First-principles data

Crystal & Symmetry & System & Method & Remark & Result \\
\hline
NbSiBi & P4/nmm & - & hybrid DFT (HSE06) & - & lowest zone-center optical phonon frequency (negative if imaginary) 87.18 1/cm \\
AgGe$_{2}$SiP$_{4}$ & Fmm2 & - & SevenNet-0 (machine-learned potential) & doubtful: it relaxed to a cell whose proportions differ from the given one's by over 8% & lowest zone-center optical phonon frequency (negative if imaginary) 46.12 1/cm \\
Zn$_{3}$BeTe$_{4}$ & P$\bar{4}$3m & (001) biaxial strain, ε = -3% & DFT (r2SCAN) & - & lowest zone-center optical phonon frequency (negative if imaginary) 57.62 1/cm; average high-frequency dielectric constant 7.624; static refractive index n(0) averaged over directions 2.761; extraordinary minus ordinary refractive index 0.066 \\
fluorite-type cobalt disilicide & - & shear strain of +4.5% between the [110] and [001] directions & GFN1-xTB (tight binding) & - & lowest zone-center optical phonon frequency (negative if imaginary) 301.2 1/cm \\